Computed values

| Compound | Space group | System | Method | Volume [Å³/atom] |
|---|---|---|---|---|
| YCo2Si2 | I4/mmm, No. 139 | pressure: 10 GPa | r²SCAN | 13.6 |